Calculated properties

LDA predicts that a 2D slab of ScAgP2S6 (space group #163) (1 layer thick) (remark: doubtful) has a direction-averaged hole mass mh (harmonic mean) of 0.688 m_e.

PBE+D3(BJ) predicts that a 2D slab of CdI2-type magnesium iodide (layer count 2) has a direction-averaged hole mass mh (harmonic mean) of 0.668 m_e.